Computed values

| Compound | Case | Theory | Remark | log10 of the fractional coverage of physisorbed or chemisorbed intact molecules in equilibrium with the gas at 250 °C, not counting reactions |
|---|---|---|---|---|
| bare TiN(100) | tricarbonyl(1,3-cyclohexadiene)ruthenium adsorbed on a full inhibitor layer of ethanol (bound by EtOH → C2H5O* + ½ H2; 6.7 per nm²), 1.78 nm² cell, gas at 10 Pa | transition-state theory on r2SCAN+rVV10 | not checked against measurements; its electronic state is in doubt; with estimated vibrations | -10.4 |